First-principles data

K3HgF6 [P21/c]; HSE; theoretical E_g^dir: 1.55 eV; theoretical E_g (with SOC): 1.52 eV
Y4AgSeS2 [P2/m]; r²SCAN; stiffness coefficient c11: 126 GPa; stiffness coefficient c12: 46.2 GPa; stiffness coefficient c13: 68.6 GPa; stiffness coefficient c22: 135 GPa; stiffness coefficient c23: 70.2 GPa; stiffness coefficient c33: 105 GPa
barium lanthanum nickel oxide BaLaNiO4 [I4mm]; HSE; size of the largest magnetic moment inside any nickel atomic sphere: 1.25 μ_B
Hf-Co-Ir-Ga compound HfCoIrGa [F-43m]; r²SCAN; N(E_F): 0.28 per eV per atom